At the LAK level, ZrSiS (space group P4/nmm, tetragonal) shows an E_form of -1.27 eV/atom.

At the HSEsol level, Cs2HgSe2 (space group Pbam) shows an E_form of -0.99 eV/atom.

At the BLYP level, γ-Ni₃₁Si₁₂ shows an E_form of -0.32 eV/atom. In the lab, it shows a formation enthalpy of -1850 kJ/mol.

According to PET-OMat (a learned potential that was trained on PBE), at its own relaxed structure and not DFT's, C15 LuRh2 (space group Fd-3m) has an E_form of -0.76 eV/atom.